Computed values

Compound & Space group & System & Functional & Remark & Result \\
\hline
amorphous In-Ga-Zn oxide (In:Ga:Zn = 1:2:1) & - & In atom (neighbours O at 2.07, 2.08, 2.08, 2.10 and 2.63 Å; nearest metal Ga at 2.97 Å; 2.81 Å from the defect) at interstitial H (charge +1; as a hydroxyl; nearest metals Ga at 2.3 Å, Ga at 2.4 Å, In at 2.8 Å, Ga at 2.9 Å and In at 3.0 Å) & r2SCAN ΔSCF & not checked against measurements; a learned potential made the glass; includes a lasting rearrangement of the glass; without the cell's charged background, about 0.2 eV higher per unit of positive charge & indium 3d core-level binding energy minus its mean value in the film without defects 0.52 eV \\
a-InGaZnO (In:Ga:Zn = 4:1:1) & - & In atom (neighbours O at 2.05, 2.15, 2.33, 2.40 and 2.52 Å; H at 1.77 Å; nearest metal Zn at 3.18 Å; 1.77 Å from the defect) at an O vacancy holding one H (charge -1; as H on metal; the missing O was bonded to 2 In, 1 Ga and 1 Zn; nearest metals Zn at 2.0 Å, In at 2.2 Å, In at 2.3 Å, Ga at 2.5 Å and Ga at 3.3 Å) & r2SCAN ΔSCF & not checked against measurements; a learned potential made the glass; it may ionize in a larger cell; metals trap two of the electrons, and in HSE06 such forms are almost never as stable as charge +1; without the cell's charged background, about 0.2 eV higher per unit of positive charge & indium 3d core-level binding energy minus its mean value in the film without defects -0.23 eV \\
a-InGaZnO (In:Ga:Zn = 5:1:6) & - & In atom (with a share of the trapped electrons; neighbours O at 2.15, 2.17, 2.24 and 2.49 Å; nearest metal Zn at 2.72 Å; 3.1 Å from the defect) at interstitial H (charge -1; as a hydroxyl; nearest metals Zn at 2.4 Å, Zn at 2.4 Å, In at 2.6 Å, In at 2.7 Å and Ga at 3.1 Å) & LAK ΔSCF on r2SCAN geometries & not checked against measurements; a learned potential made the glass; it may ionize in a larger cell; metals trap two of the electrons, and in HSE06 such forms are almost never as stable as charge +1; without the cell's charged background, about 0.2 eV higher per unit of positive charge & indium 3d core-level binding energy minus its mean value in the film without defects -0.58 eV \\
a-InGaZnO (In:Ga:Zn = 2:1:3) & - & In atom (with a share of the trapped electrons; neighbours O at 2.18, 2.24, 2.30 and 2.30 Å; nearest metal Zn at 3.05 Å; 1.75 Å from the defect) at an O vacancy (charge 0; the missing O was bonded to 2 In and 1 Zn; nearest metals In at 1.7 Å, In at 2.2 Å, Zn at 2.4 Å, In at 3.0 Å and In at 3.1 Å) & HSE06 ΔSCF on r2SCAN geometries & not checked against measurements; a learned potential made the glass & indium 3d core-level binding energy minus its mean value in the film without defects -0.35 eV \\
a-InGaZnO (In:Ga:Zn = 3:2:1) & - & In atom (neighbours O at 2.07, 2.12, 2.23, 2.39 and 2.39 Å; H at 1.77 Å; nearest metal In at 3.12 Å; 1.77 Å from the defect) at an O vacancy holding two H (charge 0; as two H on metals; the missing O was bonded to 3 In and 1 Ga; nearest metals In at 2.1 Å, Ga at 2.2 Å, In at 2.4 Å, In at 2.4 Å and Ga at 3.7 Å) & LAK ΔSCF on r2SCAN geometries & not checked against measurements; a learned potential made the glass & indium 3d core-level binding energy minus its mean value in the film without defects -0.20 eV \\
all-amorphous SiO2-on-InGaZnO4 stack & - & In atom (bonded to 5 O at 2.04 to 2.35 Å; 2.5 Å from the defect's centre; 4.5 Å into the amorphous InGaZnO4 from the interface) at C on O's site with added H (charge +5; 5.2 Å into the amorphous InGaZnO4 from the interface) in a stack & HSE06 ΔSCF & atoms' shifts narrowly missed their lab check; one small model of the interface; includes a wider rearrangement of the stack; an unsure alignment; atoms move off their sites & indium 3d binding energy minus its average over the interior of the amorphous InGaZnO4 lacking the defect 0.74 eV \\
a-InZnO (In:Zn = 5:1) & - & In atom (with a share of the trapped electrons; neighbours O at 2.16, 2.20, 2.21 and 2.22 Å; nearest metal In at 2.88 Å; 1.73 Å from the defect) at an O vacancy (charge 0; the missing O was bonded to 3 In; nearest metals In at 1.6 Å, In at 1.7 Å, In at 2.0 Å and In at 3.8 Å) & LAK ΔSCF on r2SCAN geometries & not checked against measurements; a learned potential made the glass & indium 3d core-level binding energy minus its mean value in the film without defects 0.39 eV \\
a-InGaO (In:Ga = 1:1) & - & In atom (neighbours O at 2.08, 2.13, 2.18, 2.26 and 2.30 Å; H at 1.84 Å; nearest metal Ga at 3.09 Å; 1.84 Å from the defect) at an O vacancy holding one H (charge -1; as H on metal; the missing O was bonded to 1 In and 2 Ga; nearest metals Ga at 1.6 Å, Ga at 1.6 Å, In at 2.3 Å, In at 3.4 Å and Ga at 3.6 Å) & LAK ΔSCF on r2SCAN geometries & not checked against measurements; a learned potential made the glass; metals trap two of the electrons, and in HSE06 such forms are almost never as stable as charge +1; without the cell's charged background, about 0.2 eV higher per unit of positive charge & indium 3d core-level binding energy minus its mean value in the film without defects -0.29 eV \\
amorphous Al2O3 on amorphous InGaZn4O7 & - & In atom (bonded to 5 O at 2.06 to 2.19 Å; 2.3 Å from the defect's centre; 2.1 Å into the amorphous InGaZn4O7 from the interface) at an O vacancy (charge 0; 1.4 Å into the amorphous InGaZn4O7 from the interface) in a stack & PBEsol ΔSCF on HSE06 geometries & atoms' shifts narrowly missed their lab check; one small model of the interface & In 3d core-level shift relative to the same atom in the defect-free structure 0.10 eV; initial-state In 3d binding energy shift relative to the same atom in the defect-free structure 0.26 eV; final-state relaxation contribution to the In 3d BE shift vs. the same atom with no defect -0.16 eV \\
amorphous In-Ga oxide (In:Ga = 2:1) & - & In atom (with a share of the trapped electrons; neighbours O at 2.08, 2.11, 2.50 and 2.56 Å; nearest metal In at 2.97 Å; 1.64 Å from the defect) at an O vacancy (charge 0; the missing O was bonded to 4 In; nearest metals In at 1.6 Å, In at 2.2 Å, In at 2.2 Å, In at 2.6 Å and In at 3.6 Å) & r2SCAN ΔSCF & not checked against measurements; a learned potential made the glass & indium 3d core-level binding energy minus its mean value in the film without defects -0.26 eV \\
a-InZnO (In:Zn = 1:2) & - & In atom (neighbours O at 2.05, 2.13, 2.14, 2.17 and 2.26 Å; nearest metal Zn at 3.18 Å; 2.47 Å from the defect) at interstitial H (charge +1; as a hydroxyl; nearest metals In at 2.5 Å, In at 2.5 Å, In at 2.6 Å, In at 2.7 Å and In at 3.5 Å) & LAK ΔSCF on r2SCAN geometries & not checked against measurements; a learned potential made the glass; includes a lasting rearrangement of the glass; without the cell's charged background, about 0.2 eV higher per unit of positive charge & indium 3d core-level binding energy minus its mean value in the film without defects 0.22 eV \\
amorphous In-Ga-Zn oxide (In:Ga:Zn = 5:1:3) & - & In atom (neighbours O at 2.06, 2.09, 2.15 and 2.19 Å; H at 1.84 Å; nearest metal Zn at 3.15 Å; 1.84 Å from the defect) at an O vacancy holding two H (charge 0; as two H on metals; the missing O was bonded to 2 In and 2 Zn; nearest metals In at 2.1 Å, Zn at 2.3 Å, In at 2.4 Å, Zn at 2.6 Å and Zn at 3.7 Å) & LAK ΔSCF on r2SCAN geometries & not checked against measurements; a learned potential made the glass & indium 3d core-level binding energy minus its mean value in the film without defects -0.16 eV \\
amorphous In-Ga-Zn oxide (In:Ga:Zn = 10:1:1) & - & nearest metal to an H on metal at an O vacancy holding one H (charge +1) & LAK ΔSCF on r2SCAN geometries & not checked against measurements; a learned potential made the glass; without the cell's charged background, about 0.2 eV higher per unit of positive charge & mean In 3d core-level binding-energy shift over 15 In sites (relative to the In mean in the defect-free film) 0.35 eV; In 3d binding energy minus its mean value in the defect-free film (minimum over 15 In sites) 0.10 eV; maximum ΔEB(In 3d) over 15 In-occupied sites, referenced to the mean for In in the defect-free film 0.66 eV; In 3d core-level binding energy shift relative to the In average in the defect-free film, averaged over the 10 sites bonded to 4 O and 1 H 0.30 eV \\
all-amorphous HfO2-on-InGa3Zn2O8 stack & - & In atom (bonded to 6 O at 2.05 to 2.35 Å; 3.6 Å from the defect's centre; 2.4 Å into the amorphous InGa3Zn2O8 from the interface) at an O vacancy with added 2 H (charge +4; 1.0 Å into the amorphous HfO2 from the interface) in a stack & PBEsol ΔSCF on HSE06 geometries & atoms' shifts narrowly missed their lab check; one small model of the interface; includes a wider rearrangement of the stack; the passivant doesn't stay bonded at the defect & In 3d core-level shift relative to the same atom in the defect-free structure 0.48 eV; initial-state In 3d binding energy shift relative to the same atom in the defect-free structure 0.43 eV; final-state relaxation contribution to the In 3d BE shift vs. the same atom with no defect 0.05 eV \\
amorphous In2O3 (a-In2O3) & - & In atom (with a share of the trapped electrons; neighbours O at 2.10, 2.20, 2.27 and 2.29 Å; nearest metal In at 2.83 Å; 3.26 Å from the defect) at interstitial H (charge -1; as a hydroxyl; nearest metals In at 2.6 Å, In at 2.7 Å, In at 2.9 Å, In at 3.2 Å and In at 3.2 Å) & r2SCAN ΔSCF & not checked against measurements; a learned potential made the glass; metals trap two of the electrons, and in HSE06 such forms are almost never as stable as charge +1; includes a lasting rearrangement of the glass; without the cell's charged background, about 0.2 eV higher per unit of positive charge & indium 3d core-level binding energy minus its mean value in the film without defects -0.19 eV \\
a-InZnO (In:Zn = 2:1) & - & In atom (neighbours O at 2.03, 2.07, 2.15, 2.21 and 2.33 Å; nearest metal In at 3.10 Å; 2.47 Å from the defect) at an O vacancy (charge +2; the missing O was bonded to 3 In; nearest metals In at 1.9 Å, In at 2.2 Å, In at 2.5 Å, In at 3.0 Å and In at 3.2 Å) & LAK ΔSCF on r2SCAN geometries & not checked against measurements; a learned potential made the glass; without the cell's charged background, about 0.2 eV higher per unit of positive charge & indium 3d core-level binding energy minus its mean value in the film without defects 0.25 eV \\
a-InGaZnO (In:Ga:Zn = 1:3:6) & - & metal with a share of the trapped electrons at an O vacancy (charge 0) & r2SCAN ΔSCF & not checked against measurements; a learned potential made the glass; some sites may ionize in a larger cell & mean In 3d core-level binding-energy shift over 5 In sites (relative to the In mean in the defect-free film) -0.30 eV; In 3d binding energy minus its mean value in the defect-free film (minimum over 5 In sites) -0.73 eV; maximum ΔEB(In 3d) over 5 In-occupied sites, referenced to the mean for In in the defect-free film 0.14 eV; 1-sigma scatter of the In 3d core-electron binding energy shift (ΔCEBE) across 5 sites where the atom concerned is indium 0.35 eV \\
a-InZnO (In:Zn = 1:3) & - & In atom (with a share of the trapped electrons; neighbours O at 2.12, 2.17, 2.27 and 2.31 Å; nearest metal Zn at 2.85 Å; 1.68 Å from the defect) at an O vacancy (charge 0; the missing O was bonded to 1 In and 3 Zn; nearest metals In at 1.7 Å, Zn at 1.8 Å, Zn at 2.1 Å, Zn at 2.5 Å and In at 3.3 Å) & LAK ΔSCF on r2SCAN geometries & not checked against measurements; a learned potential made the glass; it may ionize in a larger cell & indium 3d core-level binding energy minus its mean value in the film without defects -0.88 eV \\
a-InGaZnO (In:Ga:Zn = 1:1:2) & - & In atom (with a share of the trapped electrons; neighbours O at 2.13, 2.18, 2.24 and 2.39 Å; nearest metal Ga at 2.73 Å; 1.68 Å from the defect) at an O vacancy (charge 0; the missing O was bonded to 2 In and 1 Ga; nearest metals Ga at 1.5 Å, In at 1.7 Å, In at 2.2 Å, Ga at 3.3 Å and Ga at 3.5 Å) & r2SCAN ΔSCF & not checked against measurements; a learned potential made the glass & indium 3d core-level binding energy minus its mean value in the film without defects -0.30 eV \\
all-amorphous HfO2-on-In2O3 stack & - & In atom (bonded to 6 O at 2.11 to 2.32 Å; 4.3 Å from the defect's centre; 2.1 Å into the amorphous In2O3 from the interface) at an In vacancy with added 3 H (charge +6; 3.0 Å into the amorphous In2O3 from the interface) in a stack & r2SCAN ΔSCF on HSE06 geometries & atoms' shifts narrowly missed their lab check; one small model of the interface; includes a wider rearrangement of the stack; an unsure alignment & indium 3d binding energy minus its average over the interior of the amorphous In2O3 lacking the defect 0.53 eV \\
amorphous InGaZnO4 & - & nearest metal to an H on metal at interstitial H (charge -1) & LAK ΔSCF on r2SCAN geometries & not checked against measurements; a learned potential made the glass; without the cell's charged background, about 0.2 eV higher per unit of positive charge; some sites include a lasting rearrangement of the glass; most sites probably have a lower form & mean In 3d core-level binding-energy shift over 17 In sites (relative to the In mean in the defect-free film) -0.04 eV; In 3d binding energy minus its mean value in the defect-free film (minimum over 17 In sites) -0.49 eV; maximum ΔEB(In 3d) over 17 In-occupied sites, referenced to the mean for In in the defect-free film 0.24 eV; In 3d core-level binding energy shift relative to the In average in the defect-free film, averaged over the 9 sites bonded to 4 O and 1 H 0.04 eV; mean Zn 2p core-level binding-energy shift over 31 Zn sites (relative to the Zn mean in the defect-free film) -0.06 eV \\
a-InGaO (In:Ga = 1:2) & - & In atom (with a share of the trapped electrons; neighbours O at 2.09, 2.12, 2.25 and 2.30 Å; nearest metal In at 2.82 Å; 2.74 Å from the defect) at interstitial H (charge -1; as a hydroxyl; nearest metals Ga at 2.5 Å, Ga at 2.6 Å, In at 2.7 Å, In at 3.2 Å and Ga at 3.2 Å) & HSE06 ΔSCF on r2SCAN geometries & not checked against measurements; a learned potential made the glass; metals trap two of the electrons, and in HSE06 such forms are almost never as stable as charge +1; without the cell's charged background, about 0.2 eV higher per unit of positive charge & indium 3d core-level binding energy minus its mean value in the film without defects -0.63 eV \\
a-InGaO (In:Ga = 3:1) & - & In atom (with a share of the trapped electrons; neighbours O at 2.11, 2.13, 2.16 and 2.40 Å; nearest metal In at 2.86 Å; 1.75 Å from the defect) at an O vacancy with one H 3.2 Å away (charge -1; as H on metal; the missing O was bonded to 4 In; the metals nearest to the vacant site are In at 1.8 Å, In at 1.8 Å, In at 2.4 Å, In at 3.8 Å and In at 3.8 Å) & r2SCAN ΔSCF & not checked against measurements; a learned potential made the glass; metals trap two of the electrons, and in HSE06 such forms are almost never as stable as charge +1; without the cell's charged background, about 0.2 eV higher per unit of positive charge & indium 3d core-level binding energy minus its mean value in the film without defects -0.75 eV \\
alpha-SnO & P4/nmm & In on Sn's site next to Y on Sn's site, charge 0, atom: In with 4 O at 2.33 to 2.36 Å, part of the defect & r2SCAN ΔSCF & such values missed their lab check, which had only other elements & In 3d binding energy minus that of indium substituting for tin in charge state -1 0.38 eV; initial-state contribution to the In 3d core-level shift relative to substitutional In on the Sn site in charge state -1 0.37 eV; final-state screening term in ΔEB(In 3d) relative to In_Sn(q = -1) 0.01 eV \\